Simulation summary

In4Al3P3As4 (Cm), Pb substituting for In (site 3 of 4), 1 in 12 by r²SCAN → lattice constant a 7.165 Å, lattice constant b 4.137 Å, lattice constant c 23.87 Å, mean distance from the doped site to its 4 nearest neighbours 2.719 Å, change in volume per atom 1.174 %
barium bismuth oxide (BaBi2O6) (P-31m, no. 162) by r²SCAN → electron effective mass 0.46 electron masses
lead bismuth tin oxide (PbBi2SnO6) (R-3, no. 148), neutral Sn-on-Bi antisite defect, 40-atom cell by r²SCAN (remark: doubtful: the cells may differ in a second way, such as a distortion that only some of them made, so their differences needn't come from the stated change) → calculated widest gap near the Fermi level 2.426 eV
Nb4N5 (I4/m) by WC → density of states within about 0.4 eV of the Fermi level 0.241 states/eV per atom
L12 MnPd3, (111) surface plane, 4.4 Å film by r²SCAN (remark: doubtful: it includes the strain energy of another functional's geometry) → surface energy 1.48 J/m²
ordered Hf0.5Ti0.5TaGe (I4mm, no. 107), (100) surface plane, 3.8 Å film by GGA-PBEsol → density of states within about 0.2 eV of the Fermi level 1.398 states/eV per atom
HfZr2PtAu2Al3 (Amm2, no. 38), Cu-for-Au substitution, 1 in 8 by HSE → density of states within about 0.4 eV of the Fermi level 0.293 states/eV per atom
molybdenum tin selenide (Mo6SnSe8) (R-3, no. 148), Sb-for-Sn substitution, 1 in 4 by GGA-PBEsol → density of states within about 0.4 eV of the Fermi level 0.469 states/eV per atom